Within r²SCAN with HSE06 band edges, the point defect Si$_{N}$ in Al$_{7}$BN$_{8}$ (No. 8) (ordered alloy structure, 2a position with a local environment of 1 B and 3 Al, site–neighbour distances averaging 1.83 Å) (remark: such peaks were too low in GaN; this method missed its lab check on levels) is found to have a PL peak position for radiative hole capture by the -1 charge state of 2.61 eV. Bi on Si's site in ZrSiO4 (I41/amd) was studied in DD-RSH-CAM (remark: this method missed its lab check), where its maximum stable charge state, q$_{max}$ equals 1 e and its lowest stable net charge equals -1 e. the fcc Ir Σ9 (221)[1$\bar{1}$0] symmetrical tilt grain boundary containing Co (on Ir sites, solute coverage 4.51 atoms/nm²) was studied in LDA + Landauer transport (remark: the same calculation in r2SCAN missed its lab check on pure metals' clean boundaries; the functionals differ widely on the added resistance; what a magnetic solute adds depends strongly on the functional; may not be converged), where its specific resistance of the spin-up channel equals 1.55 fΩ m² and its spin-down specific resistance equals 1.32 fΩ m². Within optB86b-vdW on r²SCAN geometries, the point defect Ta$_{Mo}$ in MoP (No. 187) (chemical potentials bounded by the elemental phases or spontaneous vacancy formation, competing compounds not considered) (remark: not checked against measurements) is found to have a defect formation energy of dissolved Ta, Mo-rich chemical potentials, bulk Ta reference of -0.33 eV and a defect formation energy of dissolved Ta, P-rich chemical potentials, bulk Ta reference of -1.70 eV.